formula & symmetry & case & method & calculated energy band gap [eV] \\
\hline
NbW₂Mo₃ & Cmm2 & (010) surface, slab thickness = 9.0 Å & DFT-PBE & 0.00 \\
Nb₂As₃P & Cm & (010) surface, slab thickness = 8.3 Å & optB86b-vdW & 0.00 \\